Computed values

Crystal  Symmetry  Case  Theory  Remark  Result
In$_{2}$TeSe  Cm  two-dimensional (2D) nanosheet, thickness of 2 layers  PBE+D3(BJ)  doubtful  ionization potential 5.19 eV
Pt$_{2}$NiCuAl$_{5}$  P3m1  -  GGA-PBEsol  -  formation energy -0.48 eV per atom
6H-SiC  -  $\mathrm{Sb_{Si}}$ (site 2 of 3), 1 out of 24  GGA-PBE  doubtful  net spin moment of the cell 0.378 μB; largest spin moment on one atom 0.018 μB
NbAs  I4$_{1}$md  $\mathrm{W_{Nb}}$, 1 out of 18  GGA-PBEsol  -  lattice constant a 3.435 Å; lattice constant c 11.57 Å; mean distance from the doped site to its 6 nearest neighbours 2.582 Å; change in volume per atom -0.476 %
Rb$_{4}$MoS$_{4}$  P$\bar{4}$3m  -  HSE  doubtful  theoretical widest gap near the Fermi level 1.524 eV
HfZrO$_{4}$  Cmmm  (100) face, 6.9 Å thick  GGA-PBE  -  electron affinity 3.38 eV
C54 TiSi$_{2}$  Fddd  (001) face, 8.5 Å thick  PW91  -  density of states within about 0.2 eV of the Fermi level 0.738 states/eV per atom
HfSnO$_{4}$  Cmmm  (010) face, 13.6 Å thick  PET-OMat-S (machine-learned potential)  -  surface energy 1.10 J/m²